First-principles data

crystal	symmetry	system	theory	result
rock-salt PaN	-	-	r²SCAN	CIELAB lightness 75; CIELAB a* 4; b* 27; chroma C* 27
TaNi7P2	I4/mmm	-	r²SCAN	number of 5d electrons per tantalum atom in filled states 4.1; centre of gravity of the occupied Ta 5d states with respect to the Fermi energy -3.84 eV; number of 3d electrons per nickel atom in filled states 8.8; centre of gravity of the occupied Ni 3d states with respect to the Fermi energy -2.72 eV; number of 3p electrons per phosphorus atom in filled states 3.9; centre of gravity of the occupied P 3p states with respect to the Fermi energy -5.88 eV
monoclinic NbV2Al2	C2/m	-	r²SCAN	mean net atomic charge of Nb from Bader analysis -0.10 e; mean net atomic charge of V from Bader analysis 0.17 e; mean net atomic charge of Al from Bader analysis -0.12 e
tetragonal ordered Ba0.5Sr0.5CuSeF	P4mm	-	r²SCAN	hole effective mass in the ab plane 0.70 m₀
orthorhombic La2HfO5	Cmcm	-	r2SCAN shifted to the HSE06 gap	threshold energy for direct absorption of 1 per micrometer 5.48 eV; computed absorption edge offset above Eg 0.44 eV; threshold energy for direct absorption of 10 per micrometer 6.22 eV; α_direct at λ = 589 nm 0.00 per μm; ideal PCE at 0.5 μm absorber thickness (direct transitions only) 0.0 %
monoclinic Pd2Pt3Al2	C2/m	-	r²SCAN	ratio of absorption cross-section to particle volume for a small sphere suspended in water at wavelengths of 400 to 700 nm 18 μm²/μm³; ratio of absorption cross-section to particle volume for a small sphere suspended in water at wavelengths of 700 to 1350 nm 5.0 μm²/μm³
orthorhombic SrAgScTe2Se	Cmcm	-	r2SCAN+rVV10	number of 4d electrons per silver atom in filled states 9.8; centre of gravity of the occupied Ag 4d states with respect to the top of the valence band -4.53 eV; number of 3d electrons per scandium atom in filled states 1.7; centre of gravity of the occupied Sc 3d states with respect to the top of the valence band -2.52 eV; number of 5s electrons per tellurium atom in filled states 1.8; centre of gravity of the occupied Te 5s states with respect to the top of the valence band -11.04 eV
Ba8RuAg2	C2/m	99Ru Mössbauer spectrum	r2SCAN+rVV10	isomer shift at Ru nuclei with respect to a metallic Ru absorber 0.13 mm/s; Ru quadrupole coupling constant -0.13 mm/s; Vzz(Ru) -1.70 ×10²¹ V/m²; quadrupole asymmetry parameter for ruthenium 0.09